Calculated properties

Q: What does ωB97M-V//ωB97X-D3(BJ) give for gaseous MeN=CH2 (name: N-methylmethanimine)?
A: The energy change on structural relaxation of the cation after vertical ionization is -0.83 eV.

Task: estimate the r²SCAN result for an O atom (bonded to 1 Ga and 2 Zn; 3.25 Å from the defect) at an O vacancy holding one H (charge -1; as H on metal; the missing O was bonded to 1 In and 2 Zn; nearest metals Zn at 1.8 Å, In at 2.1 Å, Zn at 2.8 Å, Zn at 2.8 Å and Zn at 3.0 Å) in In-Ga-Zn oxide (amorphous, 1:3:6 metal atomic ratio) (remark: such values missed their lab check; a learned potential made the glass; it may ionize in a larger cell; metals trap two of the electrons, and in HSE06 such forms are almost never as stable as charge +1).
Answer: ¹⁷O quadrupole coupling constant (C_Q) 5.19 MHz and asymmetry parameter η of the electric field gradient tensor 0.31

Task: estimate the PBE0-D3(BJ) result for the gas-phase reaction YCp2Cl → YCp2 + Cl (remark: not checked against measurements).
Answer: bond-breaking enthalpy at 298 K 530.0 kJ/mol and reaction entropy ΔSr (298 K, 1 bar) 125 J/(mol K)

Q: What does rev-vdW-DF2//r²SCAN+rVV10 give for the reaction O-H* + SiMe2(tBu)(NMe2) → O-SiMe2(tBu)* + HNMe2 (SiMe2(tBu)(NMe2) = (tert-butyl)(dimethylamino)dimethylsilane) on SiOCH, modeled as methylated amorphous SiO2 with 2.8 Si-CH3 and 1.4 OH per nm² (slab cell with a surface area of 1.45 nm²) (remark: not checked against measurements; one patch of a glass that a learned potential made; the slab may have a lower form)?
A: The E(adsorbed products) − E(separated reactants) is -1.34 eV, the overall energy change of reaction from isolated reactants to isolated products is -0.96 eV and the energy cost of desorbing the volatile by-product is 0.38 eV.

Q: What does transition-state theory on r²SCAN+rVV10 give for the reaction O-H* + AlCl3 → O-AlCl2* + HCl (first ligand exchange) on Si(100)-(2×1), with one OH and one H on each dimer, and every OH on the same side of the row (1.18 nm² cell) (remark: this method missed its lab check on barriers)?
A: The decadic logarithm of the unimolecular rate constant (s⁻¹) for reaction of the adsorbed complex at 100 °C is 0.7, the decadic logarithm of the unimolecular rate constant (s⁻¹) for reaction of the adsorbed complex at 200 °C is 3.2, the decadic logarithm of the unimolecular rate constant (s⁻¹) for reaction of the adsorbed complex at 300 °C is 4.9 and the decadic logarithm of the unimolecular rate constant (s⁻¹) for reaction of the adsorbed complex at 400 °C is 6.0.

Q: What does ωB97X-D3(BJ) give for the transition state for gas-phase abstraction from MoCl5 by atomic hydrogen to give MoCl4 and HCl (along the triplet reaction coordinate)?
A: The r_Mo–Cl (breaking bond) is 2.29 Å, the Mo-Cl Mayer bond order (breaking bond) is 1.08, the bond-forming H···Cl distance is 2.38 Å and the Mayer bond order (MBO) of the H–Cl bond being formed is 0.05.

Q: What does LAK on r²SCAN geometries give for an O atom (bonded to 2 In and 2 Zn; 2.54 Å from the defect) at an O vacancy (charge 0; the missing O was bonded to 2 In and 1 Zn; nearest metals In at 1.3 Å, In at 2.2 Å, Zn at 2.8 Å, Ga at 3.2 Å and In at 3.5 Å) in amorphous In-Ga-Zn oxide (In:Ga:Zn = 3:1:1) (remark: such values missed their lab check; a learned potential made the glass; includes a lasting rearrangement of the glass; the sign means little, as η is near 1)?
A: The ¹⁷O quadrupole coupling constant (C_Q) is -3.37 MHz.

Task: estimate the LAK on r²SCAN geometries result for an H atom (neighbours Zn at 1.60 Å (which has 3 O), In at 2.05 Å (5 O); nearest O at 2.66 and 2.81 Å) at an O vacancy holding one H (charge +1; as H on metal; the missing O was bonded to 3 In and 1 Zn; nearest metals Zn at 1.8 Å, In at 2.2 Å, In at 2.3 Å, In at 2.5 Å and In at 3.6 Å) in In-Ga-Zn oxide (amorphous, 5:1:3 metal atomic ratio) (remark: such values missed their lab check, which had only other elements; a learned potential made the glass).
Answer: electric quadrupole coupling constant C_Q of the ²H nucleus 0.061 MHz and asymmetry parameter η of the electric field gradient tensor 0.36

Q: What does RPBE on rescaled rev-vdW-DF2 geometries give for P in place of one Ni atom in the top plane of the ferromagnetic Ni(111) surface (remark: the same calculation in rev-vdW-DF2 missed its lab check on pure metals)?
A: The substitutional formation energy E_f (μ_P from gaseous PH3 minus 3/2 H2, μ_Ni from ferromagnetic solid Ni) is -1.50 eV and the impurity segregation energy, E(this site) − E(same site type 4.0 Å deep) is -0.83 eV.

Task: estimate the r²SCAN+rVV10 result for a slab model of the tetragonal HfO2 (101) surface (P42/nmc, free-standing, 5 cation layers) (indices referred to a 3.6 × 3.6 × 5.2 Å cell, 4 O adsorbed as peroxide per 45 Å² surface cell on each side) (remark: not checked against measurements; the film left that phase as it relaxed, and what it became depends on the search).
Answer: percentage change from bulk in the separation of cation layers 1 and 2 (labelled from the surface whose vacuum level is higher) 6.1 %, percentage change from bulk in the separation of cation layers 2 and 3 (labelled from the surface whose vacuum level is higher) 5.1 %, percentage change from bulk in the separation of cation layers 3 and 4 (labelled from the surface whose vacuum level is higher) 5.2 % and percentage change from bulk in the separation of cation layers 4 and 5 (labelled from the surface whose vacuum level is higher) 10.6 %

Task: estimate the rev-vdW-DF2 result for adsorbed H atom on NH-precovered Ru(0001), NH precoverage 9.8 × 10¹⁴ cm⁻² (lateral cell area: 1.02 nm²).
Answer: shortest H–Ru bond length between adsorbate and surface 1.81 Å

Task: estimate the ωB97M-V//ωB97X-D3(BJ) result for the unimolecular decomposition of NbF5(g) to NbF4(g) and F(g) (remark: not checked against measurements).
Answer: 0 K bond dissociation energy 5.23 eV